First-principles data

Formula, Space group, Case, experimental value, Method, Remark, Result
Hf4Fe3Ir, P4/mmm, -, -, HSE06, doubtful, spin polarization near the Fermi level 1.31 %
gold nickel sulfide (AuNiS2), P2/c, -, -, RPA@r²SCAN, doubtful: it includes the strain energy of another functional's geometry, E_f -0.23 eV atom⁻¹
Cd3Zn2Te5, Cm, -0.8% biaxial strain in the (100) plane, -, PET-OMAD-S (machine-learned potential), -, energy difference ΔE with respect to the unstrained lattice 0.830 meV/atom; mean in-plane stress σ_∥ (positive = tensile) -0.539 GPa
La2Co2CSi2, C2/m, -, -, LDA, -, DOS within ~0.2 eV of E_F 0.705 states/eV per atom
cubic PbZrO3, -, -, "PbZrO3 (Pbam): refractive index 2.2 (at 589 nm, greatest principal value)", RS-DDH, -, E_onset (α = 10 μm⁻¹) 4.131 eV; spectral reflectance at 589 nm 18.03 %; RI at 589 nm 2.476; k at 589 nm 0.000; RI at 193 nm 2.754; k at 193 nm 1.608
calcium zirconium oxide (CaZrO3), Cmcm, -, -, AM05, -, CBM effective mass 0.65 m₀
ordered In0.5Ga0.5N, P-3m1, -, -, PBEsol, -, CBM effective mass 0.08 m₀
C4H12F4O2Se2Sn2, P-1, -2.4% uniaxial deformation along [100], -, PBEsol+D3(BJ), -, calculated minimum direct band gap 3.977 eV
V-Au compound VAu, P4/mmm, -, -, PBEsol+SOC, -, DOS within ~0.2 eV of E_F 1.302 states/eV per atom; average band velocity magnitude at E_F 3.249 10⁵ m/s
YSeF, P63/mmc, at the lattice parameters of YSF, -, PBEsol, -, CBM effective mass 0.52 m₀
Y-Cu-Ga compound Y5Cu4Ga, P4/mmm, -, -, PBEsol, -, V/N 20.5 Å³ per atom
barium manganese oxide (Ba2MnO4), I4/mmm, -, -, HSE06, -, calculated energy gap 1.80 eV